r2SCAN run on KNb4Si8N16 in P-6m2, (0001) surface finished: ionisation energy = 1.49 eV
r2SCAN run on lutetium oxide fluoride in P4/nmm, tetragonal, (101) slab finished: ionisation energy = 6.36 eV